First-principles data

When the (211) surface plane of tetragonal Ag1 Cu8 in I4/mmm is calculated with DFT-r2SCAN, the work function is 4.48 eV.
When cubic Au2 In1 Sc1 in Fm-3m is calculated with DFT-r2SCAN, the calculated band gap is 0.00 eV.
When orthorhombic C2 Si1 V4 in Cmcm is calculated with DFT-r2SCAN, the bulk modulus is 242 GPa.
We ran DFT-r2SCAN on cubic Hf1 W7 in Im-3m and found that its density is 18.64 g/cm³, its energy above competing phases is 80 meV/atom, its cohesive energy is 7.75 eV/atom and its states at Fermi level is 0.33 per eV per atom.
When Li3N in P6/mmm is calculated with diffusion Monte Carlo on cohesion (with LDA's fixed nodes), the cohesive energy by diffusion Monte Carlo is 2.85 eV per atom.
We ran DFT-PBEsol on tetragonal Ge1 La1 Pt1 in I4_1md (compare: elements) and found that its volume in PBEsol is 22.42 Å³ per atom and its formation energy in PBEsol is -1.089 eV per atom.
When triclinic Cu1 Ge4 Y2 in P-1 (temperature: melting, phases: both) is calculated with ab initio molecular dynamics (r2SCAN, at a learned potential's melting point), the volume of the crystal at the calculated melting point, by ab initio dynamics is 20.88 Å³ per atom.
We ran derived from AFQMC on cohesion (with the RPA's size correction) on BaSn3S4 in Pm and found that its correlation contribution to the cohesive energy is 1.81 eV per atom.
We ran BEEF-vdW on LiTiCoSn in F-43m (compare: mixture) and found that its formation energy in BEEF-vdW is -0.382 eV per atom, its spread of the formation energy over BEEF-vdW's ensemble is 0.090 eV per atom, its spread of the energy above the mixture of its competing phases is 39 meV per atom and its share of the ensemble in which it lies below the mixture of its competing phases is 67 %.
We ran DFT-r2SCAN on PdPt3 in I4/mmm and found that its shear modulus is 61 GPa and its Young's modulus is 168 GPa.
When the (100) surface plane of orthorhombic Cd1 Mn1 Te3 Zn1 in Imm2 is calculated with r2SCAN+rVV10, the ionization potential is 5.61 eV.
When CuCdAlTe3 in Cm is calculated with r2SCAN+rVV10, the magnetic moment is 0.00 μB/atom.